Simulation summary

[PBEsol] (001) face of silicon (2×1 structure, rest of the surface covered with H), band of the symmetric C-H stretch of CH3 bonded to Si (one mode per cell) at the reacting site after the step SiH3CH3(g) → SiH3* + CH3* (at the two atoms of one dimer (bare Si and bare Si)), simulation cell of 2.4 nm² (remark: not checked against measurements; the product may have lower forms; rough, from few k-points): infrared intensity (per cell, summed over both in-plane directions) = 0.9 km/mol
[LC-ωPBE-D3(BJ)/SMD//B3LYP-D4] Si–Ge oxidation by H2O2(aq) in SiGe modeled as the Si(GeH3)(OH)F-GeH3 cluster, 3 more waters included explicitly, 1 mol dm⁻³ etchant, oxidation proceeds stepwise (remark: this method missed its lab check; the change with temperature is unreliable; ωB97M-V's barriers for Ge and SiGe are far above those from measured etch rates): log10 of the Eyring rate per bond in s⁻¹ (80 °C, 1 mol/L of etchant) = -4.2
[r2SCAN+rVV10 on r2SCAN geometries] excess Zn atom in non-crystalline La2Si2O7, q = 0, ensemble mean over amorphous models, lowest-energy site in each (remark: not checked against measurements; a learned potential made the glass): solution energy (against bulk Zn) = 1.53 eV, solution energy (against a free Zn atom) = -0.16 eV
[HISS] amorphous tin zinc oxide (Sn:Zn = 1:1 in atomic ratio) with interstitial hydrogen, averaged over sites (remark: a learned potential made the glass; not checked against measurements; some of its traps are shallow in r2SCAN, and may ionise in a larger cell): transition level below conduction band (+1/-1) = -0.38 eV, transition level below conduction band (+1/-1, after any downhill hop at each charge) = -0.38 eV